[PBEsol] La6ZnInC2 (P4/mmm, #123), at the lattice parameters of La6CdInC2: density of electronic states g(E) within roughly 0.2 eV on either side of the Fermi level = 1.030 states/eV per atom
[RPBE] SiC (Imm2): density of electronic states g(E) within roughly 0.2 eV on either side of the Fermi level = 0.130 states/eV per atom
[PW91+SOC] C15 ZrW2: density of electronic states g(E) within roughly 0.2 eV on either side of the Fermi level = 0.540 states/eV per atom
[PBEsol+SOC] Heusler LiNi2Sn, +1% isotropic strain within the (110) plane: density of electronic states g(E) within roughly 0.2 eV on either side of the Fermi level = 0.650 states/eV per atom, mean carrier speed at the Fermi energy = 5.083 10⁵ m/s
[PBEsol] Mn3AuZn2 (Cmmm, #65), under uniaxial strain of +1.6% in the [001] direction: density of electronic states g(E) within roughly 0.2 eV on either side of the Fermi level = 0.867 states/eV per atom, degree of spin polarisation around E_F = -53.49 %, highest spin magnetic moment among all atomic sites = 3.142 μ_B, strain-induced change in total energy = 0.801 meV per atom, uniaxial tensile stress (negative in compression) = 1.251 GPa
[rSCAN] niobium phosphide (NbP) (P-6m2, #187): density of electronic states g(E) within roughly 0.2 eV on either side of the Fermi level = 0.248 states/eV per atom, mean carrier speed at the Fermi energy = 3.325 10⁵ m/s
[revPBE] NbWS2Se2, atomically thin sheet, under an in-plane biaxial strain of +1.5%: density of electronic states g(E) within roughly 0.2 eV on either side of the Fermi level = 0.499 states/eV per atom, strain-induced change in total energy = 5.925 meV per atom, mean in-plane stress (σ_xx + σ_yy)/2 (negative in compression) = 1.945 N/m
[PBE] MoFe2B4 (Immm, #71): density of electronic states g(E) within roughly 0.2 eV on either side of the Fermi level = 0.533 states/eV per atom, degree of spin polarisation around E_F = -63.23 %, highest spin magnetic moment among all atomic sites = 0.762 μ_B
[PBE] RuNbO4 (Cmmm): density of electronic states g(E) within roughly 0.2 eV on either side of the Fermi level = 0.569 states/eV per atom, degree of spin polarisation around E_F = -45.00 %, highest spin magnetic moment among all atomic sites = 0.802 μ_B
[LDA] AgSbF2Br2 (P4mm, #99), -0.5% isotropic strain within the (001) plane (remark: doubtful: it relaxed to a cell whose proportions differ from the given one's by over 8%): density of electronic states g(E) within roughly 0.2 eV on either side of the Fermi level = 0.096 states/eV per atom, strain-induced change in total energy = 0.238 meV per atom, ⟨σ_∥⟩ (tension positive) = -0.457 GPa
[PBEsol] Ta2CrN3 (P-62m, #189), at p = 12 GPa: density of electronic states g(E) within roughly 0.2 eV on either side of the Fermi level = 0.309 states/eV per atom, degree of spin polarisation around E_F = 60.97 %, highest spin magnetic moment among all atomic sites = 1.558 μ_B
[RPBE] SrZrFe4 (F-43m, #216), ferromagnetic: density of electronic states g(E) within roughly 0.2 eV on either side of the Fermi level = 1.049 states/eV per atom, degree of spin polarisation around E_F = -52.74 %, highest spin magnetic moment among all atomic sites = 2.161 μ_B
[PW91] TaNbN2 (Imm2, #44): density of electronic states g(E) within roughly 0.2 eV on either side of the Fermi level = 0.066 states/eV per atom
[WC] Fe5Co4Pt (P4/mmm, #123): density of electronic states g(E) within roughly 0.2 eV on either side of the Fermi level = 0.662 states/eV per atom, degree of spin polarisation around E_F = -53.28 %, highest spin magnetic moment among all atomic sites = 2.905 μ_B
[AM05] Mg3N (P6322, #182): density of electronic states g(E) within roughly 0.2 eV on either side of the Fermi level = 0.426 states/eV per atom
[PBEsol] SnZnO2 (P-6m2, #187): density of electronic states g(E) within roughly 0.2 eV on either side of the Fermi level = 0.194 states/eV per atom, mean carrier speed at the Fermi energy = 5.163 10⁵ m/s